First-principles data

CsPbGaCl₆ in P312, trigonal, fixed CsPbInCl₆ cell; r2SCAN meta-GGA; theoretical electronic band gap 3.92 eV
MgZnSeS in P1, +2.4% biaxial strain in the (001) plane; DFT (PBEsol); E_strained − E_unstrained 6.858 meV per atom; average in-plane stress (tensile positive) 2.081 GPa